Simulation summary

Crystal; Space group; Case; Theory; Remark; Effective formation energy at low temperature (stoichiometric crystal) [eV]
cubic Al2La; No. 227; native La interstitial, having pushed one Al off its site; PBEsol + dilute-defect thermodynamics; not checked against measurements; 4.55
PdSi; Pnma; Pd on Si's site; PBEsol + dilute-defect thermodynamics; not checked against measurements; 1.60
Al3Ta; I4/mmm; Ta on Al's site, the 2b Al site, D022 structure; RPBE + dilute-defect thermodynamics; not checked against measurements; 1.15
tetragonal Al4Ca; No. 139; missing Al atom, the 4d Al site; PBEsol + dilute-defect thermodynamics; "not checked against measurements; a host atom left its site as it relaxed"; 0.43
tetragonal Zr2Si; No. 140; Zr antisite on the Si site; RPBE + dilute-defect thermodynamics; not checked against measurements; 3.20
orthorhombic HfSi; No. 62; native Si interstitial; RPBE + dilute-defect thermodynamics; not checked against measurements; 4.49
tetragonal Al3Zr; No. 139; Zr antisite on the Al site, the 4c Al site, D023 structure; RPBE + dilute-defect thermodynamics; not checked against measurements; 2.51
trigonal Pd2Al3; No. 164; missing Al atom, the 2d Al site; PBEsol + dilute-defect thermodynamics; not checked against measurements; 2.32
orthorhombic Al6Re; No. 63; missing Al atom, the 8f Al site; r²SCAN + dilute-defect thermodynamics; not checked against measurements; 1.23
orthorhombic Al2Ti; No. 65; native Al interstitial, with the a axis shorter than b; RPBE + dilute-defect thermodynamics; "not checked against measurements; a host atom left its site as it relaxed"; 3.57
rhombohedral CaSi2; No. 166; missing Ca atom; PBEsol + dilute-defect thermodynamics; not checked against measurements; 0.98
cubic ScAl; No. 221; native Sc interstitial, having pushed one Al off its site; RPBE + dilute-defect thermodynamics; "not checked against measurements; may not be converged with the cell's size; may depend on the cell's size; it's magnetic in only some functionals"; 3.74
cubic RuSi; No. 221; native Ru interstitial; r²SCAN + dilute-defect thermodynamics; "not checked against measurements; a host atom left its site as it relaxed; may not be converged with the cell's size"; 8.75
cubic CoSi2; No. 225; Co antisite on the Si site; RPBE + dilute-defect thermodynamics; not checked against measurements; 2.16
tetragonal MoSi2; No. 139; Mo antisite on the Si site; PBEsol + dilute-defect thermodynamics; "not checked against measurements; it's magnetic in only some functionals"; 4.99
Ru2Si; Pnma; Si on Ru's site, the 4c Ru site whose nearest neighbor is Si at 2.44 Å; PBEsol + dilute-defect thermodynamics; not checked against measurements; 1.28